First-principles data

Crystal; Space group; Theory; Remark; Magnetic moment [μ_B/atom]
BeSiN₂ (beryllium silicon nitride); Pm; hybrid DFT (HSE06); -; 0.00
NaTaH4; P4/mmm; DFT (r2SCAN); -; 0.00
UPtAs; P6₃/mmc; DFT (r2SCAN); -; 0.00
SrBe(CN2)2; I4/mcm; DFT (r2SCAN); -; 0.00
CuMg₉O₁₀; P3̄m1; DFT (PBE); -; 0.05
Ca(OH)₂ (calcium dihydroxide); Pmn2₁; r2SCAN+rVV10; -; 0.00
LiGd₂RuO₆; P2₁/c; DFT (PBE); -; 1.10
SrTa₂O₆ (strontium metatantalate); P4/mmm; DFT (r2SCAN); -; 0.00
TiTaOs₂; Pmma; DFT (PBE); -; 0.00
NaNiAsO₄; R3̄; DFT (r2SCAN); -; 0.00
Ba6Fe3Ge5Po5; R-3m; DFT (r2SCAN); the magnetic order is undecided; 0.40
CsCuCl₂; P1; r2SCAN+rVV10; -; 0.00